First-principles data

Task: estimate the SevenNet-0 (machine-learned potential) result for AuCs5AsP (R-3m) (ordering with R-3m symmetry, 100% of pairs unlike).
Answer: E_f -0.4 eV per atom

Task: estimate the r²SCAN+D3(BJ)-ATM result for C18H8N4Se2 (C2/m).
Answer: E_f 0.1 eV per atom

Task: estimate the SOGGA11 result for the cobalt platinum selenide CoPtSe4 (C2/m) (remark: doubtful: it includes the strain energy of another functional's geometry).
Answer: E_f -0.2 eV per atom

Q: What does GGA-PBEsol give for SnMnSb2O8 (Cmmm) (remark: not the ground state)?
A: The E_f is -1.5 eV per atom.

Q: What does HSE06+D3(BJ) give for C16H12O2S9 (P-1) (remark: doubtful: it includes the strain energy of another functional's geometry)?
A: The E_f is 0.0 eV per atom.

Q: What does r²SCAN give for the lithium magnesium oxide Li3MgO (Pm-3m)?
A: The E_f is -0.8 eV per atom.

Q: What does PET-OMat-S (machine-learned potential) give for Ti5TaPt6 (Cmmm)?
A: The E_f is -0.9 eV per atom.

Q: What does MS1 give for Cu4Cd2SiGeS8 (Amm2) (remark: doubtful: it includes the strain energy of another functional's geometry)?
A: The E_f is -0.4 eV per atom.

Measurements on VOCl2 (Immm) find a formation enthalpy of -703 kJ/mol (298 K).
Q: What does rev-vdW-DF2 give for VOCl2 (C2/m) (remark: doubtful: it relaxed to a cell whose proportions differ from the given one's by over 8%)?
A: The E_f is -1.8 eV per atom.

Task: estimate the GGA-PBEsol result for Ru2Ag2Co (R3m).
Answer: E_f 0.3 eV per atom

Q: What does mBEEF give for SbGaO3 (Pm-3m)?
A: The E_f is -1.2 eV per atom.

Q: What does r²SCAN give for Al3In4As4Sb3 (R3m)?
A: The E_f is -0.3 eV per atom.

Q: What does PET-OMat-S (machine-learned potential) give for In7NAs6 (R3m)?
A: The E_f is -0.1 eV per atom.

Measurements on HgCl2 (Pnma) find a formation enthalpy of -53.4 kcal/mol, or -0.772 eV/atom (291 K).
Q: What does r²SCAN+D3(BJ) give for the mercury chloride HgCl2 (Pnma)?
A: The E_f is -0.8 eV per atom.

Task: estimate the r²SCAN result for TiCu2Al (Pm-3m).
Answer: E_f -0.2 eV per atom

Q: What does PBEsol+D3(BJ) give for PbH3BrClF (Pnma) (remark: doubtful: it includes the strain energy of another functional's geometry)?
A: The E_f is -0.2 eV per atom.

Task: estimate the GGA-PBEsol result for CuAg2GeSe4 (I-4).
Answer: E_f -0.2 eV per atom

Q: What does rev-vdW-DF2 give for MgAl2SiO6 (P-3m1)?
A: The E_f is -2.9 eV per atom.

Task: estimate the HSE result for CdHg2SeTe2 (P3m1) (remark: doubtful: it includes the strain energy of another functional's geometry).
Answer: E_f -0.4 eV per atom

Q: What does GGA-PBEsol give for Ga5AlAs4Sb2 (P3m1)?
A: The E_f is -0.2 eV per atom.

Task: estimate the LDA result for MoSSe (P3m1).
Answer: E_f -0.9 eV per atom

Task: estimate the GGA-PBEsol result for the titanium cobalt germanide TiCoGe (P-62m).
Answer: E_f -0.7 eV per atom

Task: estimate the GGA-PBEsol result for the lanthanum silver antimonide LaAgSb (P6_3/mmc).
Answer: E_f -0.8 eV per atom

Q: What does PBEsol+D3(BJ) give for the silver zinc gallium sulfide AgZn2GaS4 (Aem2) (remark: doubtful: it includes the strain energy of another functional's geometry)?
A: The E_f is -0.7 eV per atom.